With PET-OMat-S (machine-learned potential), we obtain for Pd3Ni5Ge2Si2 (P3m1) a bulk modulus of 128 GPa.
With PBE, we obtain for hafnium titanate (HfTiO4) (P21/c) (shear strain of +2.25% between the [001] and [010] directions) a hole mass (harmonic mean over directions) of 2.866 m_e, an energy relative to the unstrained cell of 3.153 meV/atom and a shear stress of 3.858 GPa.